crystal	symmetry	case	theory	remark	defect formation energy [eV]
BaAuIn2Si	No. 107	neutral Ba vacancy (VBa), 25-atom host supercell, chemical potentials taken from the elemental phases	HSE06	doubtful: it includes the strain energy of another functional's geometry	3.44